C2CaCoMn (I-4m2) by r²SCAN -> absorptive part of the interband relative permittivity at 0.5 eV 30, absorptive part of the interband relative permittivity at 0.75 eV 19, absorptive part of the interband relative permittivity at 1 eV 18, absorptive part of the interband relative permittivity at 1.25 eV 22, absorptive part of the interband relative permittivity at 1.5 eV 15, absorptive part of the interband relative permittivity at 2 eV 11